DFT results

Compound & Symmetry & Case & Theory & Remark & Result & experiment \\
\hline
rhombohedral InSe & - & uniaxial strain ε = -2% along [0001] & HSE06@PBE & doubtful: a single step from semilocal orbitals may not be sound here & computed smallest direct gap 0.637 eV & unstrained InSe (rhombohedral, R3m): smallest direct gap 1.35 eV \\
HfCl$_{3}$ & #193 & external pressure of 2 GPa & PBE+D3(BJ) & - & volume 23.3 Å³ per atom & - \\